Formula & Symmetry & Case & Theory & Result \\
\hline
Mg$_2$Ti$_2$C & P$\bar{3}$m1 & - & DFT (r2SCAN) & formation energy from the elements -0.46 eV atom⁻¹ \\
MnAl$_2$GeN$_4$ & Pmn2$_1$ & neutral N vacancy (V$_{\mathrm{N}}$) & DFT (r2SCAN) & change in net magnetic moment per vacancy 1 Bohr magnetons \\
LaY$_2$Ag$_3$F$_{12}$(10$\bar{1}$0) surface & P$\bar{6}$ & - & DFT (r2SCAN) & surface formation energy 0.63 J/m² \\
FeNiSb$_6$ & Pn$\bar{3}$ & - & r²SCANh & mean atomic volume 23.2 Å3/atom \\